DFT results

Formula, Symmetry, System, Method, Remark, Surface energy per unit area [J/m²]
(110)-oriented cubic Ba2CoH6 surface, "Fm-3m, no. 225", -, r2SCAN, -, 0.6
(001)-oriented orthorhombic ordered GaSn0.5Ge0.5S3 surface, "Fdd2, no. 43", -, r2SCAN+rVV10, may be polar, 0.4
LiAlGeS4, I-4, (110) surface, r2SCAN, -, 0.6
(2-1-12)-oriented trigonal SrBi2O6 surface, "P-31m, no. 162", -, r2SCAN+rVV10, -, 1.0
(110)-oriented orthorhombic CaAu2Cd5 surface, "Immm, no. 71", -, PBEsol, -, 0.7
NaSi2N3, Cmc21, (010) surface, r2SCAN+rVV10, -, 2.0
(211)-oriented tetragonal CaB4 surface, "P4/mbm, no. 127", -, r2SCAN, -, 2.0
(21-31)-oriented hexagonal Ba3Ti3O6(BO3)2 surface, "P-62m, no. 189", -, r2SCAN, -, 1.1
(110)-oriented monoclinic NaCaMgAlSi4O12 surface, "C2, no. 5", -, r2SCAN, may be polar, 1.2
(22-1)-oriented monoclinic BaAs2P surface, "C2/m, no. 12", -, r2SCAN+rVV10, -, 0.7
(011)-oriented orthorhombic LaBiF6 surface, "Amm2, no. 38", -, r2SCAN+rVV10, -, 0.8
(103)-oriented orthorhombic CeCrN2 surface, "Pnma, no. 62", -, PBEsol, -, 1.5
Li2CdGeSe4, I-4, (211) surface, r2SCAN, -, 0.5
(11-1)-oriented monoclinic Ti5S8 surface, "C2/m, no. 12", -, r2SCAN, -, 0.4
Zn4MnSe4S, Imm2, (110) surface, r2SCAN, -, 0.6
(301)-oriented tetragonal Nb8Mn surface, "I4/mmm, no. 139", -, r2SCAN, -, 2.2
AlTiNbO6, Pc, (100) surface, r2SCAN, -, 1.2
(01-12)-oriented rhombohedral LiCa3RuO6 surface, "R-3c, no. 167", -, r2SCAN, -, 1.2
(102)-oriented tetragonal Ga4GeSb2Se surface, "I-4, no. 82", -, r2SCAN, -, 0.6
(11-20)-oriented wurtzite LiCl surface, -, -, r2SCAN, -, 0.3
(001)-oriented tetragonal tungsten bronze Ba3Nb5O15 surface, -, -, r2SCAN, -, 1.0
Ni2TiAl, Fm-3m, "(110) surface, no spin", r2SCAN, -, 2.0
(100)-oriented γ′-Ni3Ga surface, -, -, r2SCAN, -, 2.2
(021)-oriented orthorhombic AsCl3 surface, "P212121, no. 19", -, r2SCAN+rVV10, -, 0.1